## monoclinic BiSb3TeS5 (Pm, #6)
r2SCAN meta-GGA results
remark: doubtful: it includes the strain energy of another functional's geometry
formation energy referenced to the P21/m phases of BiSb3S6 and BiSb3Te6: 29.34 meV atom⁻¹